DFT results

Within HSE06, the complex formed by Hf incorporated on the Al sublattice and N incorporated on the O sublattice in alpha-Al2O3 [R-3c] (charge +1, spin 1/2, about C1 symmetry, nucleus: O with 4 Al at 1.85 to 2.02 Å, 2.62 Å from the atom with the most spin) is found to have a net p spin on the atom (in its PAW sphere) of 0.038 electrons.